{"formula": "Sn₂Ge₃Se₂Te₃", "sg": "R3m", "xc": "r2SCAN+rVV10", "formation energy [eV/atom]": -0.17}
{"formula": "K₃RbGe₂As₄", "sg": "Cm", "xc": "rSCAN", "remark": "doubtful: it includes the strain energy of another functional's geometry", "formation energy [eV/atom]": -0.50}
{"formula": "Mg₃ZnO₄", "sg": "Pmm2", "xc": "DFT (PBEsol)", "formation energy [eV/atom]": -2.40}
{"formula": "Na₂SnGeBr₆", "sg": "R3", "xc": "PET-MAD-S 1.6 (machine-learned potential)", "formation energy [eV/atom]": -1.23}
{"formula": "CaOsO4", "sg": "I41/a", "xc": "HSE06 hybrid DFT", "remark": "doubtful: two programs disagree under PBEsol", "formation energy [eV/atom]": -1.65}
{"formula": "In₅GaAs₃P₃", "sg": "P3m1", "xc": "HSE06 hybrid DFT", "remark": "doubtful: it includes the strain energy of another functional's geometry", "formation energy [eV/atom]": -0.35}
{"formula": "SnSi₇C₈", "sg": "R3m", "xc": "vdW-DF-cx", "remark": "doubtful: it includes the strain energy of another functional's geometry", "formation energy [eV/atom]": -0.04}
{"formula": "Ti₃HfCN₃", "sg": "P4/mmm", "xc": "DFT (PBEsol)", "formation energy [eV/atom]": -1.65}
{"formula": "K2Ba2GaBO6", "sg": "Cm", "xc": "PBEsol+D3(BJ)", "remark": "doubtful: it includes the strain energy of another functional's geometry", "formation energy [eV/atom]": -2.22}
{"formula": "ScBiO₄", "sg": "P2/c", "xc": "SCAN+rVV10", "remark": "doubtful: it includes the strain energy of another functional's geometry", "formation energy [eV/atom]": -2.17}
{"formula": "Si₃Ge₅", "sg": "R3m", "xc": "rSCAN", "remark": "doubtful: it includes the strain energy of another functional's geometry", "formation energy [eV/atom]": 0.02}
{"formula": "ZrTa₃Si₄Te₄", "sg": "I4mm", "xc": "r2SCAN+D3(BJ)", "formation energy [eV/atom]": -0.56}
{"formula": "In6N3S2O", "sg": "C2/m", "xc": "SevenNet-l3i5 (machine-learned potential)", "formation energy [eV/atom]": -0.07}
{"formula": "NbS₂Br₂", "sg": "P1̄", "xc": "rVV10", "formation energy [eV/atom]": -1.08}
{"formula": "MgZn3Se2Te2", "sg": "Cm", "xc": "PBEsol+D3(BJ)", "formation energy [eV/atom]": -0.57}
{"formula": "Nb3Si2", "sg": "P4/mbm", "xc": "DFT (PBEsol)", "formation energy [eV/atom]": -0.71}
{"formula": "Cu₂SnO₂", "sg": "C2/c", "xc": "r2SCAN+rVV10", "formation energy [eV/atom]": -0.86}
{"formula": "Sc4Cu4O4SSe3", "sg": "P4mm", "xc": "r2SCAN meta-GGA", "formation energy [eV/atom]": -2.04}
{"formula": "SrZnSi₃", "sg": "I4mm", "xc": "r2SCAN+SOC", "formation energy [eV/atom]": -0.17}
{"formula": "Hf₃Si₅C₈", "sg": "P3m1", "xc": "r2SCAN meta-GGA", "formation energy [eV/atom]": -0.18}
{"formula": "AlB₃N₃As", "sg": "Cm", "xc": "r2SCAN meta-GGA", "formation energy [eV/atom]": -0.61}
{"formula": "Ag5F4Br", "sg": "I4/m", "xc": "PET-MAD-S 1.6 (machine-learned potential)", "formation energy [eV/atom]": -1.04}
{"formula": "tetragonal KN3", "sg": "I4/mcm", "xc": "PET-MAD-S 1.6 (machine-learned potential)", "formation energy [eV/atom]": -0.25, "measured": "formation enthalpy = -0.33 kcal/mol"}
{"formula": "Cs₂CaMgSb₂", "sg": "P4̄m2", "xc": "r2SCAN meta-GGA", "formation energy [eV/atom]": -0.88}
{"formula": "BeHf", "sg": "Cmcm", "xc": "DFT (PBEsol)", "formation energy [eV/atom]": -0.07}
{"formula": "ScSH", "sg": "P6̄m2", "xc": "HSE06 hybrid DFT", "formation energy [eV/atom]": -1.54}
{"formula": "InGa₂B₂Sb₅", "sg": "R3m", "xc": "r2SCAN meta-GGA", "formation energy [eV/atom]": 0.20}
{"formula": "Be₃Cd₂Zn₂Se₇", "sg": "R3m", "xc": "PET-OMAD-S (machine-learned potential)", "formation energy [eV/atom]": -0.62}
{"formula": "Sr3W2O9", "sg": "R-3m", "xc": "SOGGA", "formation energy [eV/atom]": -2.70}
{"formula": "CaSc2ZrO6", "sg": "R-3", "xc": "DFT (PBEsol)", "formation energy [eV/atom]": -3.41}
{"formula": "Ba₂InGa₃", "sg": "Cm", "xc": "rev-vdW-DF2", "remark": "doubtful: it includes the strain energy of another functional's geometry", "formation energy [eV/atom]": -0.51}
{"formula": "Pt3S4O2", "sg": "R3", "xc": "r2SCAN+D3(BJ)", "formation energy [eV/atom]": -0.48}